Computed values

compound  theory  Ti-Cl distance (reacting bond in the first reactant) [Å]  Ti-Cl Mayer bond order (reacting bond in the first reactant)  Hirshfeld charge on the Ti in the first reactant [e]  Al-C distance (reacting bond in the second reactant) [Å]  Al-C Mayer bond order (reacting bond in the second reactant)  Hirshfeld charge on the Al in the second reactant [e]
gas-phase ligand exchange Ti(N(CH3)2)2Cl2 + Al(CH3)3 → Ti(N(CH3)2)2(CH3)Cl + Al(CH3)2Cl  ωB97X-D3(BJ)  2.23  1.03  0.45  1.96  1.05  0.59